Q: What does HSE06-D3(BJ)//r2SCAN+rVV10 give for the etch step (*O)SiF2(CH3) + H2O(g) → *OH + SiF2(CH3)(OH)(g) (H2O breaking the last Si-O back bond) on α-cristobalite SiO$_2$(101) surface with 4.9 single silanols/nm² (1.63 nm² surface cell) (remark: not checked against measurements)?
A: The pre-reaction adsorption energy (negative = favorable) is -0.65 eV, the net energy change from isolated reactants to isolated products is 0.41 eV, the reaction energy from separated reactants to adsorbed products is -0.31 eV and the desorption energy E$_{des}$ of the volatile product is 0.72 eV.

Q: What does r2SCAN+rVV10 give for the reaction N-Ta(NtBu)(NEt2)2* + N2H4 → N-Ta(NtBu)(NEt2)(NHNH2)* + HNEt2 (co-reactant's ligand exchange; following N-H* + Ta(NtBu)(NEt2)3 → N-Ta(NtBu)(NEt2)2* + HNEt2; the grafted Ta is bonded to one NH of the surface) on β-Si$_3$N$_4$(0001) functionalized with 6.0 NH$_2$ and 6.0 NH per square nanometer (1.50 nm² supercell) (remark: not checked against measurements)?
A: The adsorption energy prior to reaction (negative values indicate binding) is -0.60 eV, the net energy change from isolated reactants to isolated products is -0.31 eV and the reaction energy from isolated reactants to adsorbed products (before desorption) is -0.10 eV.

Q: What does ωB97M-V//r2SCAN+rVV10 give for the ligand transfer F* + SiCl4 → Cl* + SiFCl3, which hands Cl to a top Sc atom (originally bonded to 5 F) on ScF3(100) at its fivefold site (1.62 nm² cell) (remark: not checked against measurements)?
A: The pre-reaction adsorption energy, negative for a bound state is -0.67 eV, the energy of reaction between the separated reactants and the separated products is -0.54 eV, the reaction energy from the separated reactants to the adsorbed products, before desorption is -0.88 eV and the desorption energy of the volatile product is 0.34 eV.

Task: estimate the ωB97M-V//r2SCAN+rVV10 result for the reaction H(g) + SiH2Cl* → SiH2* + HCl(g) (abstraction by a radical) at a surface C atom on otherwise H-covered diamond(111) (a neighbouring C bears H, 0.88 nm² cell) (remark: not checked against measurements).
Answer: adsorption energy prior to reaction, negative for binding 0.03 eV, E(separated products) − E(separated reactants) 0.14 eV, reaction energy from separated reactants to adsorbed products, before desorption -0.02 eV and desorption energy of the gas-phase product 0.16 eV

Task: estimate the rev-vdW-DF2//r2SCAN+rVV10 result for the reaction PH2C(CH3)3(g) → PH2* + C(CH3)3* (dissociative adsorption; the two halves go to the two atoms of one dimer) at whichever two nearby dimer atoms give the lowest path (bare Ge and bare Ge) on clean Ge(001)-2×1 (2.56 nm² cell) (remark: not checked against measurements).
Answer: adsorption energy prior to reaction, negative for binding -1.27 eV and reaction energy ΔE, separated reactants → product -1.65 eV

Task: estimate the HSE06-D3(BJ)//r2SCAN+rVV10 result for the reaction AsH2C(CH3)3(g) → AsHC(CH3)3* + H* (dissociative adsorption) at two atoms of one trimer (bare As and bare As) on (2×2) reconstruction of clean InAs(111)B (1.92 nm² surface cell) (remark: not checked against measurements).
Answer: adsorption energy prior to reaction, negative for binding -0.67 eV and reaction energy ΔE, separated reactants → product -0.65 eV

Task: estimate the RPBE//r2SCAN+rVV10 result for the reaction O-SnMe(NMe2)2* + H2O → O-SnMe(NMe2)(OH)* + HNMe2 (co-reactant's ligand exchange; following O-H* + SnMe(NMe2)3 → O-SnMe(NMe2)2* + HNMe2; the grafted Sn is bonded to one O and one OH of the surface) on hydroxylated rutile SnO$_2$(110) with 4.7 on-top OH and 4.7 bridging OH per square nanometre (1.29 nm² surface cell) (remark: not checked against measurements; sensitive to the slab's thickness).
Answer: adsorption energy prior to reaction, negative for binding -0.27 eV and E(separated products) − E(separated reactants) -0.96 eV

Q: What does rev-vdW-DF2//r2SCAN+rVV10 give for the reaction O-H* + Sn(NMe2)4 → O-Sn(NMe2)3* + HNMe2 (first ligand exchange) on hydroxylated monoclinic ZrO2(-111), with 2.3 terminal OH, 2.3 bridging OH and 2.3 H2O per nm² (1.33 nm² cell) (remark: not checked against measurements)?
A: The adsorption energy prior to reaction, negative for binding is -1.08 eV, the E(separated products) − E(separated reactants) is -0.25 eV, the E$_{rxn}$ at the most stable site found (separated products vs. separated reactants) is -1.26 eV, the reaction energy from separated reactants to adsorbed products, before desorption is -1.14 eV and the desorption energy of the gas-phase product is 0.90 eV.

Task: estimate the RPBE//r2SCAN+rVV10 result for the reaction Ga(C2H5)3(g) + H* → Ga(C2H5)2* + C2H6(g) (exchange with a surface group; the molecule's C atom bonds to the surface group's H atom, and the rest of the molecule stays on the surface) at a surface In atom on hydrogen-covered InN(0001) (3/4 ML H, 1.30 nm² supercell) (remark: not checked against measurements).
Answer: adsorption energy prior to reaction, negative for binding 0.06 eV, E(separated products) − E(separated reactants) -1.08 eV, reaction energy from separated reactants to adsorbed products, before desorption -0.94 eV and desorption energy of the gas-phase product -0.14 eV

Task: estimate the rev-vdW-DF2//r2SCAN+rVV10 result for the etch step (*Si)2(*SiF)SiF + HF(g) → (*Si)2SiF2 + *SiHF (HF breaking the Si-Si dimer bond) on Si(100)(2×1)-F, one F atop each dimer atom (1.18 nm² surface cell) (remark: not checked against measurements).
Answer: pre-reaction adsorption energy, negative for a bound state -0.34 eV

Task: estimate the RPBE//r2SCAN+rVV10 result for the ligand transfer F* + SiCl3(CH3) → Cl* + SiFCl2(CH3), which hands Cl to a top Hf atom (originally bonded to 6 F) on HfF$_4$(100) (1.52 nm² surface cell) (remark: not checked against measurements).
Answer: pre-reaction adsorption energy, negative for a bound state 0.52 eV, energy of reaction between the separated reactants and the separated products -0.09 eV, reaction energy from the separated reactants to the adsorbed products, before desorption 0.67 eV and desorption energy of the volatile product -0.76 eV

Task: estimate the rev-vdW-DF2//r2SCAN+rVV10 result for the reaction Zn(CH3)2(g) → ZnCH3* + CH3* (dissociative adsorption; ZnCH3 goes to the As atom and CH3 to the Ga atom) at two top atoms that face each other across a trough (bare Ga and bare As) on clean (110) surface of GaAs (1.35 nm² surface cell) (remark: not checked against measurements).
Answer: adsorption energy prior to reaction, negative for binding -0.47 eV and reaction energy ΔE, separated reactants → product -0.63 eV

Q: What does r2SCAN+rVV10 give for the reaction AlMe2(OiPr) → AlMe(OiPr)* + Me* (dissociative adsorption) on clean a-InGaZnO$_4$ slab (1.16 nm² supercell) (remark: not checked against measurements; one patch of a glass that a learned potential made)?
A: The adsorption energy prior to reaction (negative values indicate binding) is -3.43 eV, the product energy relative to the isolated reactants is -3.20 eV and the energy of reaction from the separated reactants to the product, minimized over the sites tried is -4.65 eV.

Q: What does RPBE//r2SCAN+rVV10 give for the etch step *Y + *OH + HCl(g) → *Y-Cl + H2O(g) (HCl turning OH into H2O; once the site has reacted with 1 HCl) on clean bixbyite Y$_2$O$_3$(111) surface (1.94 nm² surface cell) (remark: not checked against measurements)?
A: The pre-reaction adsorption energy (negative = favorable) is -0.05 eV, the net energy change from isolated reactants to isolated products is -0.27 eV, the reaction energy from separated reactants to adsorbed products is -0.41 eV and the desorption energy E$_{des}$ of the volatile product is 0.15 eV.

Task: estimate the ωB97M-V//r2SCAN+rVV10 result for the ligand transfer F* + Si(CH3)4 → CH3* + SiF(CH3)3, which hands CH3 to the added Zr atom (originally bonded to 6 F) on β-ZrF4(100) with one added ZrF4 unit (1.54 nm² cell) (remark: not checked against measurements).
Answer: pre-reaction adsorption energy, negative for a bound state -0.48 eV, energy of reaction between the separated reactants and the separated products 0.78 eV, reaction energy from the separated reactants to the adsorbed products, before desorption -0.14 eV and desorption energy of the volatile product 0.92 eV

Q: What does r2SCAN+rVV10 give for the reaction O-H* + AlCl3 → O-AlCl2* + HCl (first ligand exchange) on wurtzite-phase ZnO(10$\bar{1}$0) carrying 3.0 terminal OH/nm², 3.0 bridging OH/nm² and 3.0 H$_2$O/nm² (1.34 nm² surface cell) (remark: not checked against measurements; other bonds change too)?
A: The adsorption energy prior to reaction, negative for binding is -2.71 eV, the E(separated products) − E(separated reactants) is -1.81 eV, the reaction energy from separated reactants to adsorbed products, before desorption is -2.15 eV and the desorption energy of the gas-phase product is 0.34 eV.